DFT-r2SCAN predicts that an O atom (bonded to 3 In and 1 Ga; to 2 In and 1 Ga without the defect; 3.31 Å from the defect) at an O vacancy holding one H (charge +1; as H on metal; the missing O was bonded to 1 In and 2 Ga; nearest metals Ga at 1.5 Å, Ga at 2.0 Å, In at 2.5 Å, In at 3.2 Å and Ga at 3.6 Å) in amorphous InGaZnO4 cooled from the melt at 3 K/ps (remark: such values missed their lab check; a learned potential made the glass; includes a lasting rearrangement of the glass) has a C_Q(¹⁷O) of -3.92 MHz and an electric field gradient asymmetry parameter of 0.59.